Task: estimate the DFT (r2SCAN) result for I(Br) in orthorhombic Ba₃InSe₄Br (Fmmm) (substituted fraction x = 1/4).
Answer: substitution energy 0.9 eV

Task: estimate the hybrid DFT (HSE06) result for Na(Ba) in Ruddlesden-Popper Ba₂SnO₄ (substituted fraction x = 1/10) (remark: doubtful: it includes the strain energy of another functional's geometry).
Answer: substitution energy 5.5 eV

Task: estimate the DFT (LDA) result for Sn(Ge) (site 1 of 3) in orthorhombic Ca₂Ir₃NiGe₄ (C222) (substituted fraction x = 1/12) (remark: doubtful: it includes the strain energy of another functional's geometry).
Answer: substitution energy 0.7 eV

Q: What does optB88-vdW give for In(Hf) (13-fold site) in tetragonal Hf₅Te₄ (I4/m) (substituted fraction x = 1/15) (remark: doubtful: it includes the strain energy of another functional's geometry)?
A: The substitution energy is 1.7 eV.

Task: estimate the PET-OMAD-S (machine-learned potential) result for In(Zn) (site 2 of 2) in rhombohedral Rh₃Zn (R3̄m) (substituted fraction x = 1/9).
Answer: substitution energy 0.1 eV

Q: What does vdW-DF2 give for Al(Sn) in monoclinic SnSe₅ (C2/m) (substituted fraction x = 1/6) (remark: doubtful: it includes the strain energy of another functional's geometry)?
A: The substitution energy is -1.0 eV.

Q: What does PET-OMat-S (machine-learned potential) give for Sc(Sr) in tetragonal SrCu₂B₂O₆ (I4/mcm) (substituted fraction x = 1/4) (remark: not the ground state)?
A: The substitution energy is 0.0 eV.

Task: estimate the DFT-PBEsol result for Ag(Pd) in hexagonal LaPdP (P6₃/mmc) (substituted fraction x = 1/8).
Answer: substitution energy 1.5 eV

Task: estimate the DFT (r2SCAN) result for Bi(Zn) in orthorhombic Sr₂ZnS₃ (Pnma) (substituted fraction x = 1/8).
Answer: substitution energy 3.9 eV

Q: What does MACE-MPA-0+D3(BJ) (machine-learned potential) give for Si(Se) in zinc-blende ZnSe (F4̄3m) (substituted fraction x = 1/16)?
A: The substitution energy is 3.2 eV.

Q: What does r²SCAN+rVV10 give for Al(Zn) (site 6 of 8) in monoclinic ordered ZnS₀.₃₇₅Te₀.₆₂₅ (Pm) (substituted fraction x = 1/16)?
A: The substitution energy is 1.0 eV.

Q: What does DFT (r2SCAN) give for In(Ge) in L12 Ni₃Ge (substituted fraction x = 1/8)?
A: The substitution energy is 1.0 eV.

Task: estimate the DFT (r2SCAN) result for Ni substituting for Zn (site 3 of 3) in Y2Au3Zn4Al (P-4m2) (1 in 16).
Answer: substitution energy 0.1 eV

Q: What does PET-OMat-S (machine-learned potential) give for Br(Te) (site 2 of 4) in triclinic Cd₇Se₃Te₄ (P1) (substituted fraction x = 1/8)?
A: The substitution energy is -0.2 eV.

Q: What does MS-B86bl give for Ag(Mg) in tetragonal MgNiIn₅ (P4/mmm) (substituted fraction x = 1/4) (remark: doubtful: it includes the strain energy of another functional's geometry)?
A: The substitution energy is 0.6 eV.

Task: estimate the r²SCAN+SOC result for Bi(Sb) (4-fold site) in orthorhombic LaCu₂Sb₂ (Cmme) (substituted fraction x = 1/12) (remark: doubtful: it includes the strain energy of another functional's geometry).
Answer: substitution energy 0.5 eV